Calculated properties

* bare Si0.5Ge0.5(100) slab with surface dimers buckled in a p(2 × 2) pattern, F atom (bonded to Si of the surface; one of 2 alike) of reacted SF6 (split into F3S (on Ge), F (on Ge) and 2 × F (on Si)), 0.82 nm⁻² coverage: r²SCAN+rVV10 (remark: one random arrangement of the alloy; other products may be lower) d(F–Si_surf) 1.60 Å, z − z(top heavy atom of the adsorbate-free surface) 1.0 Å